Computed values

Crystal	Symmetry	System	Method	Remark	Result
In2GaSb3	P2_1	Al dopant on a Ga site (Al_Ga), on 1 of 4 sublattice sites	DFT (PBEsol)	-	calculated gap between filled and empty levels 0.000 eV
In4GaP2As3	C2	Cd dopant on an In site (Cd_In) (next to 3 As and 1 P), on 1 of 12 sublattice sites	SG4	-	calculated gap between filled and empty levels 0.000 eV
HfPdSi	Pnma	neutral antisite Pd on the Hf sublattice (Pd_Hf), 24-atom supercell	SCAN	-	calculated gap between filled and empty levels 0.000 eV
In2SnTe	I-42d	Cd dopant on an In site (Cd_In), on 1 of 16 sublattice sites	DFT (LDA)	doubtful: the moment doesn't fit the electron count, so bands are partly filled on this k-mesh	calculated gap between filled and empty levels 0.000 eV
Ca4AuAgN2	Pm	neutral Ca vacancy (V_Ca) (site 1 of 4), 32-atom supercell	AM05	-	calculated gap between filled and empty levels 0.000 eV
Ga6P3As2Sb	Pm	neutral As vacancy (V_As) (site 2 of 2), 24-atom supercell	hybrid DFT (HSE06)	-	calculated gap between filled and empty levels 0.000 eV
ZrTi3C2Se2	P3m1	vanadium dopant on a Ti site (site 3 of 3), with 16.7% vanadium	DFT (LDA)	-	calculated gap between filled and empty levels 0.000 eV
Mg2TiIn3S8	R-3m	-	HSEsol	-	calculated gap between filled and empty levels 1.704 eV; largest spin moment on one atom 0.867 μB
CdZn3O4	Pmn2_1	Ag dopant on a Cd site (Ag_Cd), on 1 of 4 sublattice sites	hybrid DFT (HSE06)	-	calculated gap between filled and empty levels 1.096 eV; net spin moment of the cell 1 μB; largest spin moment on one atom 0.389 μB
CsB3H3	Fm-3m	Si substituting for B, 1 in 24	hybrid DFT (HSE06)	doubtful: the cell's symmetry or starting geometry may have kept it from a lower structure	calculated gap between filled and empty levels 0.347 eV
In8PAs3Sb4	Pm	neutral As-on-In antisite (site 8 of 8), 32-atom cell	DFT (r2SCAN)	-	calculated gap between filled and empty levels 0.000 eV
Ge23Se	P1	middle pair	DFT (PBEsol)	-	calculated gap between filled and empty levels 0.000 eV
Y11ScPd2Ni2	P1	intermediate pair configuration	DFT (PBEsol)	-	calculated gap between filled and empty levels 0.000 eV
TiV2MoO10	P4	neutral O vacancy (Vac_O) (next to 1 Mo), 28-atom supercell	hybrid DFT (HSE06)	-	calculated gap between filled and empty levels 1.307 eV; net spin moment of the cell 2 μB
Ga6NP5	C222	neutral P vacancy (site 2 of 3), 24-atom cell	DFT (LDA)	-	calculated gap between filled and empty levels 0.000 eV
In3AlAs2Sb2	Cm	Si substituting for Sb (site 1 of 4), 1 in 8	DFT (r2SCAN)	-	calculated gap between filled and empty levels 0.000 eV
InGa4BAs6	P-4m2	neutral As vacancy (V_As) (next to 4 Ga), 24-atom supercell	hybrid DFT (HSE06)	-	calculated gap between filled and empty levels 0.000 eV
Ga3Al5As6Sb2	Cm	Sn dopant on a Sb site (Sn_Sb) (next to 3 Al and 1 Ga), on 1 of 6 sublattice sites	DFT (r2SCAN)	doubtful: the moment doesn't fit the electron count, so bands are partly filled on this k-mesh	calculated gap between filled and empty levels 0.000 eV
RbGaBr6	P1	Te dopant on a Br site (Te_Br) (site 3 of 6), on 1 of 18 sublattice sites	hybrid DFT (HSE06)	-	calculated gap between filled and empty levels 1.323 eV; net spin moment of the cell 1 μB; largest spin moment on one atom 0.442 μB
Mg2Ni3O8	C2/m	S substituting for O (next to 1 Mg and 2 Ni), 1 in 16	DFT (PBEsol)	-	calculated gap between filled and empty levels 0.000 eV
WO3	P-42_1m	Li dopant on a W site (Li_W), on 1 of 8 sublattice sites	DFT (r2SCAN)	doubtful: a missing or small moment may come from starting with too little spin, or none	calculated gap between filled and empty levels 0.000 eV
wurtzite ZnO	P63mc	Co substituting for Zn, 1 in 24	hybrid DFT (HSE06)	-	calculated gap between filled and empty levels 2.019 eV; net spin moment of the cell 3 μB; largest spin moment on one atom 2.590 μB
In3NPAs	Cm	O dopant on a P site (O_P) (site 1 of 2), on 1 of 6 sublattice sites	GAM	-	calculated gap between filled and empty levels 0.000 eV
PbGe2Br6	R-3m	neutral Br vacancy (V_Br) (site 1 of 3), 36-atom supercell	hybrid DFT (HSE06)	-	calculated gap between filled and empty levels 0.476 eV; net spin moment of the cell 1 μB; largest spin moment on one atom 0.134 μB